First-principles data

| Compound | Space group | System | Theory | Remark | Result |
|---|---|---|---|---|---|
| amorphous In2O3 | - | O atom (bonded to 3 In; 3.16 Å from the defect) at an O vacancy holding two H (charge 0; as two H on metals; the missing O was bonded to 4 In; nearest metals In at 2.0 Å, In at 2.2 Å, In at 2.3 Å, In at 2.6 Å and In at 3.7 Å) | r2SCAN | not checked against measurements; a learned potential made the glass; with the core hole its sign may differ | initial-state O 1s core-level binding energy shift relative to the O average in the defect-free film -0.09 eV; defect-induced initial-state shift in the O 1s binding energy of the same atom 0.09 eV |
| gaseous InH2(NH3)⁺ | - | singlet, cation of: amminedihydridoindium | ωB97X-D3(BJ) | - | ZPVE 1.395 eV; lowest harmonic frequency 31 cm⁻¹; highest ν_harm 3572 cm⁻¹ |
| isolated neutral Ta–Bi atom pair | - | spin treatment: unrestricted, state: lowest found | scalar-relativistic MP2 | unlike r2SCAN's | net number of unpaired spins at a separation of 1.2 Å 0.00; net number of unpaired spins at a separation of 2 Å 0.00; net number of unpaired spins at a separation of 2.2 Å 0.00; net number of unpaired spins at a separation of 2.4 Å 0.00 |
| HfO2 with the monoclinic P21/c crystal structure | - | coherent with the (111) plane of the polar phase at +2% biaxial strain, in its own most stable orientation | HSE06 on r2SCAN+rVV10 geometries | not checked against measurements | ΔE vs. polar Pca21 film -2.8 meV per formula unit |
| clean W(110) | - | Si atom (bonded to 2 N and 2 C) of intact adsorbed SiMe2(NMe2)2, surface concentration Γ = 0.88 nm⁻² | RPBE ΔSCF on r2SCAN+rVV10 geometries | not checked against measurements; at best metastable, as a reacted form is lower; the hole is probably overscreened in this small cell | core-level Si 2p3/2 binding-energy shift (relative to Si bonded to 2 N and 2 C in gaseous SiMe2(NMe2)2, after adding the adsorbate-free surface's work function) 0.82 eV |
| NH2/H-terminated AlN(10-10), with one NH2 per surface Al and one H per surface N | - | reaction N-AlCl2* + H → N-AlCl* + HCl (ligand's removal by a hydrogen atom; following N-H* + AlCl3 → N-AlCl2* + HCl; the grafted Al is bonded to one N and two NH2 of the surface), 0.93 nm² surface cell | r2SCAN+rVV10 | not checked against measurements | energy of adsorption before reaction, with negative values for bound states -0.15 eV; ΔE_rxn from the separated reactants to the separated products 0.85 eV; reaction energy ΔE, separated reactants → adsorbed products (before desorption) 0.67 eV; energy needed to release the adsorbed product into the gas phase 0.17 eV |
| amorphous indium gallium zinc oxide with an atomic ratio of In:Ga:Zn = 3:1:2 | - | Ga atom (bonded to 4 O at 1.82 to 1.87 Å) (the lower in coupling of 2 such), pristine structure from quench run 1 | r2SCAN with semicore states | such values missed their lab check; a learned potential made the glass | C_Q (e²qQ/h) of ⁷¹Ga 11.3 MHz |
| hexagonal wurtzite GaN with compensating cation and N vacancies at sublattice site fractions of 4.17% and 4.17% respectively | - | Ga46N46 supercell, cell shape and volume relaxed to zero stress | r2SCAN | not checked against measurements | longitudinal bulk acoustic wave velocity along the c axis, open circuit 7.54 km/s |
| amorphous InGaZnO4 | - | O atom (of a hydroxyl; neighbours Zn at 2.00 Å (which has 5 O), Zn at 2.07 Å (4 O), In at 2.16 Å (6 O); H at 0.994 Å; 0.99 Å from the defect) at interstitial H (charge +1; as a hydroxyl; nearest metals Zn at 2.3 Å, Zn at 2.4 Å, Zn at 2.5 Å, In at 2.5 Å and In at 2.7 Å) | HSE06 on r2SCAN geometries | such values missed their lab check; a learned potential made the glass | NQCC C_Q for ¹⁷O -4.00 MHz; electric field gradient asymmetry parameter 0.22 |
| decomposition of surface-bound CH3CH2OH to surface-bound CH3CHOH and hydrogen adatom on Ni(111) | - | - | rev-vdW-DF2 | not checked against measurements | reaction energy at infinite separation of the adsorbed species 0.07 eV |
| clean Mo(110) | - | ordered monolayer of the alcohol C12H26O (R-OH → RO* + ½ H2, R = dodecyl), 4.77 molecules per square nanometre, with 1 in the computational cell | rev-vdW-DF2 | not checked against measurements | SAM formation energy per molecule vs the unfunctionalized surface and gas-phase precursor (negative if exothermic) -2.55 eV; SAM formation energy per area vs the unfunctionalized surface and gas-phase precursor (favorable when negative) -12.2 eV/nm²; Φ_bare 4.83 eV |
| hydrogenated amorphous silicon carbide (a-SiC:H, 42 at.% H, Si40C44H60 cell) | - | reaction Si-C + H2O → Si-OH + H-C of one molecule with one Si-C bond, local geometry of one 1.92 Å bond selected for an energetically low transition state: target Si linked to 1 H and 3 C, outgoing C to 4 Si with back bonds at 82°, 110° and 130° to the reacting bond | r2SCAN+rVV10 | not checked against measurements; the glass is a bond-switching model | E(pre-reaction complex) − E(empty glass) − E(free molecule) 0.02 eV |
| gaseous Sb(NH2)⁻ | - | anion of: amidoantimony | ωB97M-V//ωB97X-D3(BJ) | - | ground-state multiplicity 2 |
| gas-phase negative ion formation via e⁻ + PO2Cl → POCl + O⁻ | - | - | B2GP-PLYP-D3(BJ)//ωB97X-D3(BJ) | not checked against measurements | thermochemical threshold Eth(0 K) 3.43 eV |
| molybdenum monophosphide | P-6m2 | self-supporting film (orientation (10-10), thickness 1.12 nm), 8-atomic-layer slab, asymmetrically terminated, topmost layer P, 300 K, J ∥ [0001] | PBEsol + non-self-consistent spin-orbit coupling on rescaled r2SCAN geometries | not checked against measurements | ballistic conductance per unit width 8.57 G₀/nm; area-normalized ballistic conductance 0.597 ×10¹⁵ S/m²; bulk-normalized ballistic conductance per area 0.788; conductivity normalised by its bulk value at the same constant τ 0.438 |
| gas-phase ion-pair formation e⁻ + MoO2EtCl → MoO2Et⁺ + Cl⁻ + e⁻ | - | - | r2SCAN-D4//ωB97X-D3(BJ) | not checked against measurements | thermochemical threshold Eth(0 K) 9.01 eV |
| alpha-Al2O3 | R-3c | interstitial Co, net spin 2 μB at charge +1 and 1 μB at charge 0 | HSE06 | one charge is never the lowest (negative U); from an extrapolated curve; such barriers missed their lab check, and real ones can be far lower | classical barrier to electron trapping by the defect in charge state +1, from configuration-coordinate curves 0.36 eV; electron capture barrier from Marcus theory (initial charge state +1) 0.34 eV |
| oxidative addition reaction Pt(CH3)2(CO) + HCl → PtH(CH3)2Cl(CO) in the gas phase | - | - | ωB97X-D3(BJ) | - | Pt partial charge in the first reactant (Hirshfeld scheme) 0.26 e; separation between the Cl and H atoms of the second reactant's reacting bond 1.28 Å; MBO(Cl–H) for the reacting bond in the second reactant 0.99; q_Hirshfeld(Cl) in reactant 2 -0.13 e |
| the gas-phase dissociative ionization e⁻ + TiCl2(OH) → TiCl2 + OH⁺ + 2 e⁻ | - | - | PBE0-D3(BJ)//ωB97X-D3(BJ) | not checked against measurements | thermochemical threshold Eth(0 K) 17.80 eV |
| a free-standing (112) film of 8 cation layers cut from tetragonal (P42/nmc) ZrO2 | - | indexed on a 3.6 × 3.6 × 5.2 Å cell, with 5 H2O taken up on each face per 37 Å² cell | LDA on r2SCAN+rVV10 geometries | the same calculation in r2SCAN+rVV10 missed its lab check; it may have no barrier to the lower form; only metastable | surface energy per unit area (mean of both faces, relative to the crystal and free H2O at 0 K) -1.39 J/m²; ΔE per adsorbed H2O with respect to the clean film (negative when adsorption is favored) -1.471 eV |
| vacancy–substitutional complex V_S–Ru_W in a freestanding 2H-WS2 sheet | - | - | HSE06 | such sites, shapes and spins missed their lab check | total magnetic moment (spin only) in charge state -1 1 Bohr magnetons; d_min(Ru–S) in charge state -1 2.30 Å; Ru Bader charge, charge state -1 0.42 e |
| surface reaction CpH(ads) → Cp(ads) + H(ads) on CoSi(100) with Co/Si termination | - | - | optB88-vdW//rev-vdW-DF2 | not checked against measurements | reaction energy at infinite separation of the adsorbed species 0.10 eV |
| non-crystalline Ga-Zn oxide of metal composition Ga:Zn = 5:1 | - | O atom (neighbours Ga at 1.85 Å (which has 4 O), Ga at 1.96 Å (4 O), Zn at 2.01 Å (4 O), Ga at 2.25 Å (5 O); 3.12 Å from the defect) at an O vacancy (charge +2; the missing O was bonded to 1 Ga and 2 Zn; nearest metals Ga at 2.3 Å, Zn at 2.9 Å, Ga at 2.9 Å, Zn at 2.9 Å and Ga at 3.3 Å) | r2SCAN | such values missed their lab check; a learned potential made the glass | NQCC C_Q for ¹⁷O -3.42 MHz; electric field gradient asymmetry parameter 0.32 |
| alpha-quartz SiO2 | P3221 | Hg on Si's site, net spin 1 μB at charge +1 and 0 μB at charge 0 | HISS | it has rearranged away from the named sites; the same atoms are lower as another defect; such values missed their lab check | PL FWHM (0 K, electron capture, initial charge +1) 0.61 eV |
| isolated neutral Zn–Sr atom pair | - | lowest-lying state found, central collision (b = 0), energy in the centre-of-mass frame | scalar-relativistic CCSD(T) | not checked against measurements | minimum approach distance at an energy of 1 eV 2.670 Å; minimum approach distance at an energy of 3 eV 2.246 Å; minimum approach distance at an energy of 100 eV 1.059 Å; minimum approach distance at an energy of 300 eV 0.817 Å; minimum approach distance at an energy of 1000 eV 0.606 Å; minimum approach distance at an energy of 3000 eV 0.4216 Å |
| gas-phase dissociative electron attachment e⁻ + SnMeI → SnMe + I⁻ | - | - | B2GP-PLYP-D3(BJ)//ωB97X-D3(BJ) | not checked against measurements | thermochemical threshold Eth(0 K) -0.04 eV |
| Si(100)-p(2×2) (clean, buckled dimers) | - | band of the umbrella of CH3 bonded to Si (3 modes per cell) at the reacting site after the step SiMe3Cl → SiMe3* + Cl*, cell area 1.2 nm² | PBEsol | the product may have lower forms | intensity-weighted ⟨ν̃_harm⟩ 1195 cm⁻¹ |
| the gas-phase reaction TeMe(NiPr2) → TeMe + NiPr2 | - | - | a collision-limit estimate on ωB97M(2)//PBE0-D3(BJ) | not checked against measurements; spin-orbit coupling is treated only roughly | log10 k∞ (s⁻¹), upper bound, 200 °C 0.0; log10 k∞ (s⁻¹), upper bound, 300 °C 3.3; log10 k∞ (s⁻¹), upper bound, 400 °C 5.7 |
| bare Ru(0001) | - | tricarbonyl(trimethylenemethane)ruthenium adsorbed on a full inhibitor layer of ethanethiol (bound by EtSH → C2H5S* + ½ H2; 6.3 per nm²), 1.57 nm² cell | optB88-vdW//r2SCAN+rVV10 | not checked against measurements | molecular ΔE_ads (negative for binding) -0.45 eV |
| gas-phase dissociative ionization e⁻ + NHSiMe3 → (CH3)2SiNH + CH3⁺ + 2 e⁻ | - | parent molecule: trimethylsilylaminyl radical | PBE0-D3(BJ)//ωB97X-D3(BJ) | not checked against measurements | thermochemical threshold Eth(0 K) 11.86 eV |
| the reaction NH3* + I* → NH2* + HI* on Al/Ni-terminated NiAl(110) | - | - | rev-vdW-DF2 | - | breaking N-H bond distance at the TS 1.88 Å; length of the forming H-I bond in the transition state 1.70 Å; imaginary frequency of the transition state (magnitude, rigid slab) 132 cm⁻¹; net Bader charge of the adsorbate at the transition state -0.65 e; ΔZPE‡ (forward) -0.17 eV |
| gaseous In(C10H18NO2)2Cl (C10H18NO2 has SMILES CCOCCCN=C(C)C=C(C)[O-]) | - | from the crystal with space group P21/c, 4 formula units per primitive cell, hypothetical packing copied from the Ga analogue | rev-vdW-DF2 | - | total dipole moment 3.38 D; average indium–chlorine bond length 2.402 Å; average indium–oxygen bond length 2.140 Å; average indium–nitrogen bond length 2.208 Å |